According to r2SCAN meta-GGA, Ni at an interstitial site (Ni_i) in WO3 (P2_1/c) (remark: a lower state may be missing; this charge state isn't settled) has a m_loc(Ni), q = +3, PAW-sphere projection of 0.75 Bohr magnetons, a m_loc(Ni), q = +2, PAW-sphere projection of 1.66 Bohr magnetons and a m_loc(Ni), q = 0, PAW-sphere projection of 1.64 Bohr magnetons.